- GaF<sub>3</sub>(01-12) at its fivefold site, reaction Ga* + 3 F* + 2 CH3SH(g) → Ga vacancy + GaF(SCH3)2(g) + 2 HF(g) at a top Ga atom (originally bonded to 5 F), 2.01 nm² surface cell: ωB97M-V//r²SCAN+rVV10 (remark: r2SCAN+rVV10 missed its lab check on which materials etch) overall reaction energy, normalised to the number of atoms removed 4.16 eV